First-principles data

With r2SCAN, we obtain for tetragonal MnFeGa₂ (space group No. 139) an average volume per atom of 13.5 A^3/atom.
Calculations on the (110) surface of LiMgAlSe3 (space group Cc) with r2SCAN yield a surface energy σ of 0.49 J/m2.
Calculations on Au9Ge2O8(NO3) (space group P1) with TASK yield a calculated energy gap of 0.35 eV.
With r2SCAN, we obtain for monoclinic Y₂Mo₃Si₄ (space group No. 14) a crystallographic density Dx of 6.36 g/cm³, an energy above the convex hull of competing phases of 7 meV atom⁻¹, a cohesive energy per atom of 5.55 eV/atom and a density of states at the Fermi level of 0.32 per eV per atom.
With r²SCANh, we obtain for tetragonal ordered Mg₀.₂₅Zn₀.₇₅Te (space group No. 121) a magnetic moment per atom of 0.00 μ_B/atom.
With r2SCAN, we obtain for tau-Ti₃Co₂₀B₆(1 1 0) a surface energy σ of 2.77 J/m2.
Calculations on V6CrSi (space group Pm-3) with r2SCAN yield a maximum on-site magnetic moment of 1.74 Bohr magnetons, a magnetization of 0.02 T, an abs(P(EF)) of 6 % and a ferromagnetic stabilization energy relative to the lowest competing magnetic order of 88 meV per magnetic atom.
With LDA, we obtain for Ir2Si (space group Pnma) an average volume per atom of 13.1 A^3/atom.
Calculations on In3Mo15S19 (space group P21/m) with r2SCAN yield an average volume per atom of 20.1 A^3/atom.
With HSEsol, we obtain for monoclinic Bi₁₂Sc₁₁InO₄₈ (space group No. 5) a calculated energy gap of 2.79 eV.
With r²SCAN+U, we obtain for Ca3MnO4 (space group C2/m) a magnetic moment per atom of 0.00 μ_B/atom.
Calculations on a V_Ga center in monoclinic GaAlSe₃ (space group No. 9) with a hydrogen-like model (on r²SCAN+rVV10's band mass) (remark: a hydrogen-like estimate) yield an acceptor ionization energy of 0.10 eV.